DFT results

compound	case	theory	remark	segregation energy from an interstitial site in bulk NiSi2 (negative if bound) (most stable site) [eV]
interstitial N at the Σ3 (111)[1-10] symmetric tilt grain boundary in fluorite NiSi2	A = 0.88 nm² per solute	r2SCAN	not checked against measurements	-0.80